Computed values

Q: What does RPA@r²SCAN give for Nb3B2 (space group P4/mbm) (remark: doubtful: it includes the strain energy of another functional's geometry)?
A: The formation energy is -0.70 eV/atom.

Task: estimate the DFT-r2SCAN result for InSnSb (space group P6_3mc) (+2.4% uniaxial strain parallel to [0001]).
Answer: lowest ω_opt(Γ) (< 0 if imaginary) 43.55 1/cm

Task: estimate the DFT-HSE06 result for Ru3Al5 (space group P2/m).
Answer: Debye temperature from elastic constants 441.2 K

Q: What does TPSS give for K2TlGaSe6 (space group Cm) (remark: doubtful)?
A: The conduction-band effective mass is 0.42 m_0.

Task: estimate the DFT-r2SCAN result for Ca2CdH6 (space group Fm-3m).
Answer: volumetric mass density 3.258 g cm⁻³, average nearest-neighbor distance 2.099 angstrom, lattice parameter a 7.398 angstrom and mean Ca-site bond distance (CN = 12) 2.618 angstrom

Q: What does DFT-PBEsol give for Cr2CuRuNi2Ga2 (space group C222) (remark: not the ground state)?
A: The mean density of states in a window of roughly ±0.2 eV centred on E_F is 0.805 states/eV per atom, the spin polarisation in the vicinity of the Fermi level is 26.05 %, the G_VRH is 67.43 GPa, the VRH-averaged elastic modulus E is 180.4 GPa, the largest local magnetic moment (spin contribution) is 2.056 Bohr magnetons and the polycrystalline Poisson's ratio ν (Hill average) is 0.338.

Q: What does MACE-MPA-0 (machine-learned potential) give for BaIrCuZn (space group R3m)?
A: The V/N is 23.3 Å3/atom.

Task: estimate the DFT-r2SCAN result for Al2B4N3P3 (space group C222) (-1.5% uniaxial strain parallel to [100]).
Answer: total energy per atom referenced to zero strain 2.615 meV/atom and tension-positive uniaxial stress -5.276 GPa

Q: What does DFT-HSE06 give for Ga2NAs (space group P3m1) (+1.5% isotropic strain within the (11-20) plane)?
A: The V/N is 17.0 Å3/atom.

Task: estimate the DFT-PBEsol result for La2FeAlO6 (space group I4/m) (-1.5% isotropic strain within the (001) plane) (remark: not the ground state).
Answer: V/N 11.2 Å3/atom

Q: What does DFT-HSE06 give for KNaCu2Se2 (space group P-3m1) (-2% isotropic strain within the (0001) plane)?
A: The out-of-plane strain ε_⊥ for the (0001) orientation is 1.380 %.

Q: What does DFT-PBEsol give for Zr8ZnCdGa2 (space group P422)?
A: The B_0 is 110 GPa.

Task: estimate the DFT-r2SCAN result for infinite-layer CaCuO2 (-1% uniaxial strain parallel to [100]).
Answer: V/N 11.6 Å3/atom

Task: estimate the PET-OMat-S (machine-learned potential) result for LaCoRh (space group Imma) (remark: not the ground state).
Answer: G_VRH 27.15 GPa, VRH-averaged elastic modulus E 74.98 GPa, polycrystalline Poisson's ratio ν (Hill average) 0.381, polycrystalline longitudinal sound velocity 3.866 km/s, transverse elastic wave velocity in the polycrystal 1.697 km/s and Debye temperature from elastic constants 219.0 K

Q: What does HISS give for WVC2 (space group Pmm2)?
A: The calculated bandgap energy is 0.00 eV.

Q: What does DFT-r2SCAN give for VMo (space group Pm-3m)?
A: The formation energy is -0.13 eV/atom.

Task: estimate the DFT-r2SCAN result for TlNbO3 (space group P4mm) (remark: without LO-TO splitting).
Answer: highest-frequency Γ mode without LO–TO splitting 843 1/cm

Task: estimate the DFT (LDA) result for TiZnIn2 (space group P4/mmm).
Answer: mean density of states in a window of roughly ±0.2 eV centred on E_F 0.358 states/eV per atom and ⟨v_F⟩ 5.551 10⁵ m/s

Task: estimate the mBEEF result for Mg2CdO3 (space group P-3m1) (+1.6% isotropic strain within the (10-10) plane).
Answer: V/N 10.8 Å3/atom

Q: What does DFT-r2SCAN give for Cd4PbSTe4 (space group R3m)?
A: The formation energy is -0.51 eV/atom.

Task: estimate the DFT-PBEsol result for Mo3WIr2Cu2 (space group C222).
Answer: formation energy 0.07 eV/atom

Task: estimate the r²SCAN+D3(BJ)-ATM+SOC result for Ta10MoW (space group C2/m).
Answer: mean density of states in a window of roughly ±0.4 eV centred on E_F 1.099 states/eV per atom

Task: estimate the DFT-r2SCAN result for SnFe3Ge2 (space group P6/mmm) (remark: without LO-TO splitting).
Answer: highest-frequency Γ mode without LO–TO splitting 300 1/cm

Q: What does DFT-r2SCAN give for MgZn2SSe2 (space group Cm) (remark: without LO-TO splitting)?
A: The highest-frequency Γ mode without LO–TO splitting is 340 1/cm.